Calculated properties

PBE+D3(BJ) run on SSe₉Sn₅ (P3m1, #156) finished: lattice constant a = 3.824 Å, lattice constant c = 29.92 Å, density = 5.856 g/cm³, mean distance to the nearest neighbour = 2.713 Å